Crystal & Symmetry & System & Theory & Surface energy [J/m²] \\
\hline
Al3 Ge4 La2 & Cmce, no. 64 & (010) surface plane, outermost layer half a layer of Al, subsurface Ge & DFT (r2SCAN) & 0.92 \\
Co2 In1 Zr2 & P4/mbm, no. 127 & (201) surface plane, outermost layer Co, subsurface Zr & DFT (r2SCAN) & 1.76 \\
FeIn(BO3)2 & R-3 & (2-1-16) surface, ending in O over B, O, O, O, FeIn and O & r2SCAN+U & 1.18 \\
Cr1 O8 P2 Sb1 & P2$_1$/m, no. 11 & (001) surface plane, outermost layer O, subsurface P & r2SCAN+U & 0.39 \\
Te & R-3 & (11-20) surface, ending in Te over Te and Te & r2SCAN+rVV10 & 0.29 \\
vacancy-ordered double perovskite cesium hexabromotellurate(IV) & - & (331) surface plane, outermost layer 2 Br (out of CsBr$_3$), subsurface CsBr (out of CsBr$_3$) and Te & r2SCAN+rVV10 & 0.19 \\
La3Ir2 & R-3 & (10-11) surface, ending in Ir over La and La & DFT (r2SCAN) & 0.77 \\
Au2 Y1 & I4/mmm, no. 139 & (110) surface plane, outermost layer Au2 Y1, subsurface Au2 Y1 & DFT (r2SCAN) & 1.00 \\